First-principles data

With vdW-DF-C09, we obtain for ordered Ta$_{0.4}$Nb$_{0.6}$N in Amm2 a density of electronic states g(E) within roughly 0.4 eV on either side of the Fermi level of 0.100 states/eV per atom.
With DFT (PBEsol), we obtain for the (11$\bar{2}$0) face of ordered Cd$_{0.5}$Zn$_{0.5}$S in R3m (film 6.0 angstroms in thickness) an ionization energy of 5.99 eV.
Calculations on a neutral Nb vacancy in ilmenite-type NaNbO3 in R-3 (40-atom cell, from the pure elements) with DFT (PBE) (remark: doubtful: it includes the strain energy of another functional's geometry) yield a formation enthalpy of 16.92 eV.
With WC, we obtain for a neutral tin vacancy in AuSn intermetallic in Cmcm (-1.5% biaxial (11$\bar{2}$0) strain, 32-atom supercell, Sn-rich conditions) (remark: doubtful: it includes the strain energy of another functional's geometry) a formation enthalpy of 1.58 eV.
Calculations on 2H-SeZn with HSEsol yield a theoretical direct band gap of 2.438 eV. In the lab, SeZn (P63mc) shows a band gap of 2.8 eV (wurtzite, 0 K, direct).
With r2SCAN+D3(BJ), we obtain for the (11-20) surface of Al2PAs in P3m1 (7.9 Å film) (remark: doubtful: it includes the strain energy of another functional's geometry) a surface energy γ of 0.97 J/m².
With DFT-LDA, we obtain for a nanosheet of FeCoO$_{4}$ (iron cobalt oxide) in P2/m (2 layers thick) an E$_{vac}$ − E$_{F}$ of 7.82 eV.
Calculations on a neutral sulfur vacancy (site 7 of 7) in ordered Ta$_{0.75}$Nb$_{0.25}$S$_{1.75}$Se$_{0.25}$ in P3m1 (36-atom simulation cell) with optB86b-vdW (remark: doubtful) yield a density of electronic states g(E) within roughly 0.4 eV on either side of the Fermi level of 0.595 states/eV per atom.
Calculations on LiCu3 in Pm-3m with DFT (PBE) yield a density of electronic states g(E) within roughly 0.4 eV on either side of the Fermi level of 0.300 states/eV per atom and a mixing energy relative to Li and Cu in the Fm$\bar{3}$m structure of -38.78 meV per atom.
With DFT-LDA, we obtain for a nanosheet of STeW in C2/m (2 layers thick) an ionization energy of 4.89 eV.
Calculations on the (010) surface of beta-AuSe in C2/m (3.7 Å film) with DFT (PBE) yield a theoretical band gap of 0.00 eV. In experiments on bulk AuSe (α, C2/m), the band gap is 0.6 eV (bulk).
Calculations on a neutral silicon vacancy in fluorite-type CoSi$_{2}$ (24-atom simulation cell) with DFT-LDA yield a density of electronic states g(E) within roughly 0.4 eV on either side of the Fermi level of 0.430 states/eV per atom.
Calculations on the (110) face of zinc-blende BP (film 9.6 angstroms in thickness) with PET-MAD-S 1.6 (machine-learned potential) yield a surface energy γ of 2.14 J/m².
With DFT (PBEsol), we obtain for the (100) face of o-MnO$_{3}$Y (film 5.6 angstroms in thickness) a surface energy γ of 1.06 J/m².
Calculations on ordered Zr$_{0.5}$Ti$_{0.5}$Se$_{0.5}$S$_{2.5}$ in Pm with PET-OMAD-S+D3(BJ) (machine-learned potential) yield an enthalpy of formation of -1.27 eV atom⁻¹.
Calculations on Ge$_{2}$Si$_{4}$Ta$_{3}$ in C2 with r2SCAN+rVV10 yield a theoretical band gap of 0.00 eV.